DFT results

PBEsol on HSE06 geometries predicts that Al on Y's site next to N on O's site in cubic Y2O3 [Ia-3] (charge +2, spin 1/2, on the Y site with 6 O at a mean 2.28 Å, about C1 symmetry, nucleus: Y with 6 O at 2.19 to 2.54 Å, 3.47 Å from the atom with the most spin) (remark: the isotropic part lacks core polarization) has a ⁸⁹Y isotropic hyperfine coupling constant of -5.73 MHz and an A_dip(⁸⁹Y) (A∥ = A_iso + 2A_dip) of -0.95 MHz.

PBEsol on HSE06 geometries predicts that Y on Hf's site next to Zr on Hf's site in monoclinic HfO2 [P21/c] (charge +1, spin 1, about C1 symmetry, nucleus: Y with 7 O at 2.16 to 2.37 Å, part of the defect, 2.37 Å from the atom with the most spin) (remark: the isotropic part lacks core polarization) has a ⁸⁹Y isotropic hyperfine coupling constant of 2.01 MHz and an A_dip(⁸⁹Y) (A∥ = A_iso + 2A_dip) of 0.15 MHz.

r2SCAN on HSE06 geometries predicts that the (Y_Al–V_O) defect complex in corundum (alumina) (charge +1, spin 1/2, about C1 symmetry, nucleus: Y with 9 O at 2.07 to 3.04 Å, part of the defect, 3.06 Å from the atom with the most spin) (remark: the isotropic part lacks core polarization) has a ⁸⁹Y isotropic hyperfine coupling constant of -143 MHz and an A_dip(⁸⁹Y) (A∥ = A_iso + 2A_dip) of -13.1 MHz.